pyrite PdN2 (Pa-3, cubic), (110) surface plane, 5.1 Å thick film by HSE06 (remark: doubtful) → vacuum work function 4.90 eV
Ti4NiBi2 (I4/mcm), (101) surface, 10.8 Å film by r2SCAN → vacuum work function 3.79 eV
La2Ni2Ga (Cmmm, orthorhombic), (100) surface plane, 3.9 Å thick film by optB88-vdW (remark: doubtful) → vacuum work function 1.99 eV
WSnS4, nanosheet by r2SCAN (remark: doubtful) → vacuum work function 6.11 eV
Co4Pd (R-3m, rhombohedral), (11-20) surface plane, 6.3 Å thick film by HSE06 → vacuum work function 4.40 eV
MnAu3, (100) film, about 8 Å thick, with Ag for the outermost Au by PBEsol → vacuum work function 4.42 eV
BaAu2GaAl (I-4m2), (100) surface, 8.9 Å film by r2SCAN → vacuum work function 3.42 eV
SrN (C2/m, monoclinic), (110) surface plane, 9.0 Å thick film by WC → vacuum work function 2.19 eV
SrLaAu3 (Cmcm, orthorhombic), (001) surface plane, 6.9 Å thick film by PBEsol → vacuum work function 3.25 eV
ordered ScAs0.5Sb0.5 (R-3m, rhombohedral), (11-20) surface plane, 5.9 Å thick film by HSE06 → vacuum work function 4.22 eV
ZrSnTe4 (Imma, orthorhombic), (110) surface plane, 5.6 Å thick film by r²SCAN+SOC → vacuum work function 4.95 eV
Ti6O (Cmmm, orthorhombic), (010) surface plane, 12.2 Å thick film by v2-sregTM → vacuum work function 3.62 eV
SrPt2In3 (Cmcm), (110) surface, 20.2 Å film by SG4 → vacuum work function 2.31 eV
Y4InSe3 (I4/mmm, tetragonal), (100) surface plane, 14.5 Å thick film by r²SCAN+rVV10 → vacuum work function 3.28 eV
PdPtGe (P3m1, trigonal), (11-20) surface plane, 6.1 Å thick film by r2SCAN → vacuum work function 4.80 eV
TaNb2Ru5 (Pbam), (100) surface, 13.5 Å film by LDA → vacuum work function 4.08 eV